Q: What does PBEsol give for VMo$_3$S$_7$Se (space group #156) (on the lattice of VSn3S7Se) (remark: doubtful: the run may have ended in a false, metastable or unconverged electronic or spin state)?
A: The DOS near E$_F$ (about ±0.4 eV) is 1.184 states/eV per atom and the maximum site-projected spin moment is 0.000 μB.

Q: What does PBEsol give for Sr6LiMgIn4 (space group C2/m) (-0.5% uniaxial strain along [100])?
A: The DOS near E$_F$ (about ±0.4 eV) is 0.713 states/eV per atom.

Task: estimate the HSE06 result for La$_4$Ni$_6$Au$_2$SiGe$_7$ (space group #121).
Answer: DOS near E$_F$ (about ±0.4 eV) 0.382 states/eV per atom

Task: estimate the vdW-DF-C09 result for Sr$_2$Ni$_2$SnSi$_3$ (space group #8).
Answer: DOS near E$_F$ (about ±0.4 eV) 0.455 states/eV per atom